DFT results

Q: What does HSE06-D3//r2SCAN+rVV10 give for SiMe3F adsorbed on hydroxylated monoclinic ZrO2(-111), with 4.5 bridging OH per nm² (molecularly adsorbed at 0.75 per nm²) (remark: not checked against measurements; at best metastable, as a reacted form is lower in r2SCAN+rVV10)?
A: The E_slab+ads − E_slab − E_ads,free is -0.93 eV.

Task: estimate the RPBE//rev-vdW-DF2 result for Mo((CH3)3CN)2(N(CH3)2)2 adsorbed on Si-terminated hexagonal MoSi2(10-11) (remark: the same calculation in rev-vdW-DF2 missed its lab check; some starts fell apart, so it may be short-lived).
Answer: chemisorption or physisorption energy (negative if bound) 0.90 eV and formation energy (reference phases: Mo(s), CH4(g), NH3(g), H2(g)) 13.89 eV

Q: What does RPBE-D3//r2SCAN+rVV10 give for SiMe3Cl adsorbed on β-Si3N4(0001) with 6.0 OH and 6.0 NH per nm² (molecularly adsorbed at 0.67 per nm²) (remark: not checked against measurements; the surface is metastable, as it has a lower form)?
A: The E_slab+ads − E_slab − E_ads,free is -0.41 eV.

Task: estimate the rev-vdW-DF2//r2SCAN+rVV10 result for BuOH adsorbed on amorphous SiO2 with 4.1 OH per nm² (molecularly adsorbed at 0.69 per nm²) (remark: the same calculation in r2SCAN+rVV10 missed its lab check; one small patch, and a learned potential made the glass; the surface is metastable, as it has a lower form).
Answer: E_slab+ads − E_slab − E_ads,free -1.15 eV

Task: estimate the vdW-DF2 result for SiMe3Cl adsorbed on TiN(111), with a full layer of NH in the places of the next N (molecularly adsorbed at 1.08 per nm²) (remark: not checked against measurements; an idealized termination).
Answer: E_slab+ads − E_slab − E_ads,free -0.44 eV

Q: What does r2SCAN+rVV10 give for B2H6 on Si0.5Ge0.5(100)-(2×1):Cl, one Cl on every dimer atom (molecularly adsorbed at 0.82 per nm²) (remark: not checked against measurements; one random arrangement of the alloy)?
A: The E_slab+ads − E_slab − E_ads,free is -0.19 eV.

Q: What does ωB97M-V//r2SCAN+rVV10 give for AlMe2Cl adsorbed on bare diamond(100), with symmetric dimers (2×1) (molecularly adsorbed at 0.99 per nm²) (remark: the same calculation in r2SCAN+rVV10 missed its lab check; partly dissociated, with a bond stretched by over 18%; counts from the monomer, though the vapour can be largely dimers; at best metastable, as a reacted form is lower in r2SCAN+rVV10)?
A: The E_slab+ads − E_slab − E_ads,free is -1.25 eV.

Task: estimate the rev-vdW-DF2 result for SiH2(NHtBu)2 adsorbed on Mo(110), with half a layer of O in threefold hollows (2×1) (molecularly adsorbed at 0.55 per nm²) (remark: not checked against measurements; at best metastable, as a reacted form is lower in r2SCAN+rVV10).
Answer: E_slab+ads − E_slab − E_ads,free -1.38 eV